Calculated properties

DFT (PBE) run on Bi-I(0001) slab, d_slab = 15.5 Å (remark: doubtful: it includes the strain energy of another functional's geometry) finished: specific surface energy = 0.16 J m-2; vs lab value: Bi (phase not stated): mean surface energy 0.55 J/m² (523 K)
DFT (PBEsol) run on HfTa2Si6 [C222], (001) surface, 19.9 Å film finished: specific surface energy = 2.61 J m-2
MACE-MPA-0 (machine-learned potential) run on RbC8 [P6/mmm], (10-10) surface, 8.5 Å film finished: specific surface energy = 2.51 J m-2
DFT (PBE) run on CaEu(11-20) slab [P-6m2], d_slab = 7.8 Å finished: specific surface energy = 0.50 J m-2
SevenNet-0 (machine-learned potential) run on Fe2CoPd [P4/mmm], (110) surface, 5.8 Å film finished: specific surface energy = 1.65 J m-2
DFT (r2SCAN) run on TaAl [Cmmm], (010) surface, 14.8 Å film (remark: doubtful: it includes the strain energy of another functional's geometry) finished: specific surface energy = 2.14 J m-2
SevenNet-l3i5+D3(BJ) (machine-learned potential) run on hexagonal CdS(10-10) slab, d_slab = 10.9 Å finished: specific surface energy = 0.49 J m-2
DFT (PBEsol) run on NiCu2(0 0 1) slab [I4/mmm], d_slab = 10.6 Å finished: specific surface energy = 1.82 J m-2
DFT-LDA run on MgCd3Te4(11-20) slab [R3m], d_slab = 11.5 Å (remark: doubtful: it includes the strain energy of another functional's geometry) finished: specific surface energy = 0.42 J m-2
DFT (PBE) run on WMoGe2Si2(0 1 0) slab [Amm2], d_slab = 4.6 Å finished: specific surface energy = 1.81 J m-2
PET-MAD-S 1.6 (machine-learned potential) run on Ni4GeSi(1 0 0) slab [Pmn21], d_slab = 7.5 Å finished: specific surface energy = 1.88 J m-2
WC run on AuNiPdSn(11-20) slab [P3m1], d_slab = 4.0 Å (remark: doubtful: it includes the strain energy of another functional's geometry) finished: specific surface energy = 1.13 J m-2
MACE-MPA-0 (machine-learned potential) run on GaPN2O(0 1 0) slab [Cm], d_slab = 17.6 Å finished: specific surface energy = 1.61 J m-2
DFT (PBEsol) run on AlN [F-43m], (110) surface, 6.2 Å film finished: specific surface energy = 2.40 J m-2
DFT-LDA run on Mg4SSe3(11-20) slab [P-6m2], d_slab = 11.1 Å (remark: doubtful: it includes the strain energy of another functional's geometry) finished: specific surface energy = 0.55 J m-2
DFT (PBE) run on Zr3Si2(1 0 0) slab [P4/mbm], d_slab = 3.6 Å finished: specific surface energy = 2.27 J m-2
LDA (VWN) run on B2 GaCo [Pm-3m], (110) surface, 8.2 Å film (remark: doubtful: it includes the strain energy of another functional's geometry) finished: specific surface energy = 1.97 J m-2
MACE-MPA-0 (machine-learned potential) run on Mg3P2(11-20) slab [P-3m1], d_slab = 10.3 Å finished: specific surface energy = 0.80 J m-2
DFT (PBE) run on In2AlPSb2 [Imm2], (010) surface, 11.0 Å film (remark: doubtful: it includes the strain energy of another functional's geometry) finished: specific surface energy = 0.46 J m-2
WC run on KCuMnS2 [I-4m2], (100) surface, 5.8 Å film (remark: doubtful: it includes the strain energy of another functional's geometry) finished: specific surface energy = 0.79 J m-2
DFT (r2SCAN) run on Cd3S2Te(11-20) slab [P-3m1], d_slab = 8.0 Å (remark: doubtful: it includes the strain energy of another functional's geometry) finished: specific surface energy = 0.45 J m-2
DFT-LDA run on Pd2Ni5 [C2/m], (100) surface, 12.0 Å film (remark: doubtful: it includes the strain energy of another functional's geometry) finished: specific surface energy = 2.95 J m-2
RPBE run on tetragonal MoO2(0 0 1) slab, d_slab = 6.3 Å (remark: doubtful: it includes the strain energy of another functional's geometry) finished: specific surface energy = 0.75 J m-2
MACE-MPA-0 (machine-learned potential) run on GaAlNAs(11-20) slab [P3m1], d_slab = 7.0 Å finished: specific surface energy = 0.40 J m-2